{"formula": "Ni(NO)* → Ni* + NO* step on aluminum-terminated Ni2Al3(10-11)", "xc": "rev-vdW-DF2", "remark": "this method puts whole depositions too far uphill; a ligand is bound by another atom than usual", "ΔE_rxn (species adsorbed separately) [eV]": -1.05}
{"formula": "amorphous phase of In-Ga-Zn-O with 1:2:1 cation stoichiometry", "case": "O atom (bonded to 1 Ga and 2 Zn; 3.14 Å from the defect) at interstitial H (charge -1; as H on metal; nearest metals Zn at 1.6 Å, Zn at 1.8 Å, Zn at 2.9 Å, In at 3.3 Å and Ga at 3.5 Å)", "xc": "HSE06 on r2SCAN geometries", "remark": "such values missed their lab check; a learned potential made the glass; usually not the lowest form at this charge; includes a lasting rearrangement of the glass", "¹⁷O quadrupolar coupling constant C_Q [MHz]": 4.26}
{"formula": "adsorbate-free Ru(0001)", "case": "band of the C-H stretch of CH3 bonded to N (the 4th highest in wavenumber of 4 such; one mode per cell) at the reacting site after the step Ti(NMe2)4 → Ti(NMe2)3* + NMe2*, A_cell = 1.0 nm²", "xc": "rev-vdW-DF2", "remark": "the product may have lower forms", "average interatomic distance in the bonds that stretch [angstrom]": 1.121}
{"formula": "fluorinated monoclinic HfO2(-111), with 18.3 F per nm²", "case": "reaction Hf(NH2)4* → Hf vacancy + Hf(NH2)4(g) at a top Hf atom (originally bonded to 6 F; already out on the surface, 6.3 Å from its lattice site), in a rebuilt form of the surface, 1.31 nm² cell", "xc": "HSE06-D3(BJ)//r2SCAN+rVV10", "remark": "not checked against measurements; the surface has many rebuilt forms, and lower ones may exist; the surface is metastable, as it has a lower form", "energy required for desorption of the etch product [eV]": 4.26}
{"formula": "diamond cubic silicon", "sg": "Fd-3m", "case": "In(Si)–Pt(Si) pair, total magnetic moment 0 μB for q = +1 and 1 μB for q = 0", "xc": "HISS", "remark": "such values missed their lab check", "relaxation energy in charge state +1, from the equilibrium geometry of charge state 0 [eV]": 0.17, "dimensionless Huang–Rhys coupling constant S for the defect relaxing in charge state +1 from its charge 0 geometry": 14, "effective phonon energy ħΩ in charge state +1, along the +1/0 configuration coordinate [meV]": 12, "relaxation energy in charge state 0, from the equilibrium geometry of charge state +1 [eV]": 0.18, "dimensionless Huang–Rhys coupling constant S for the defect relaxing in charge state 0 from its charge +1 geometry": 15, "effective phonon energy ħΩ in charge state 0, along the +1/0 configuration coordinate [meV]": 12}
{"formula": "amorphous HfOF2", "case": "reaction Hf(NMe2)* + F* + HNMe2(g) → Hf(NMe2)2* + HF(g) at a top Hf atom (originally bonded to 6 F), A = 1.39 nm² per surface cell", "xc": "ωB97M-V//r2SCAN+rVV10", "remark": "not checked against measurements; one site of one small amorphous model", "ΔE of ligand uptake [eV]": 0.50}
{"formula": "F-43m InSb host with silicon incorporated at 6.25% of the antimony lattice positions (9.0×10²⁰ cm⁻³)", "case": "without spin-orbit coupling, r2SCAN+rVV10 cell size and shape kept as before doping, periodically spaced neutral dopants", "xc": "HSE06 on r2SCAN geometries", "remark": "not checked against measurements", "VBM position above E_F in the charged, jellium-compensated undoped cell with the same hole count [eV]": 0.316}
{"formula": "gallium zinc oxide (amorphous, 1 Ga per 2 Zn)", "case": "Ga atom (bonded to 4 O; 2.99 Å from the defect) at an O vacancy holding one H (charge +1; as H on metal; the missing O was bonded to 1 Ga and 2 Zn; nearest metals Ga at 1.7 Å, Zn at 2.0 Å, Zn at 2.1 Å, Ga at 3.0 Å and Zn at 3.4 Å)", "xc": "r²SCAN", "remark": "not checked against measurements; a learned potential made the glass; without the cell's charged background, about 0.2 eV higher per unit of positive charge; with the core hole its sign may differ", "initial-state Ga 1s binding energy relative to the average for gallium in the defect-free film [eV]": 0.09, "change in the atom's initial-state Ga 1s binding energy on introducing the defect [eV]": 0.28}